With r2SCAN, we obtain for an ordered alloy with Fe on 1 of 8 Al sites in AlN (space group P63mc) (wurtzite structure, neutral Al7FeN8 cell of symmetry P3m1, in shear on (10-10) along [-12-10], other stresses relaxed) a relative change in shear-plane spacing at 1.4% shear strain of 0.0 %, a relative change in shear-plane spacing at 3.5% shear strain of 0.1 %, a relative change in shear-plane spacing at 7% shear strain of 0.4 %, a relative change in shear-plane spacing at 10.5% shear strain of 0.9 %, a relative change in shear-plane spacing at 14% shear strain of 1.5 % and a relative change in shear-plane spacing at 17.5% shear strain of 2.2 %. Calculations on an ordered alloy with Ge on 1 of 16 Si sites in Si (space group Fd-3m) (neutral Si15Ge cell of symmetry F-43m, in shear on (111) along [11-2], other stresses relaxed) with r2SCAN yield a relative change in shear-plane spacing at 1.4% shear strain of 0.0 %, a relative change in shear-plane spacing at 3.5% shear strain of 0.0 %, a relative change in shear-plane spacing at 7% shear strain of 0.1 %, a relative change in shear-plane spacing at 10.5% shear strain of 0.1 %, a relative change in shear-plane spacing at 14% shear strain of 0.2 % and a relative change in shear-plane spacing at 17.5% shear strain of 0.1 %.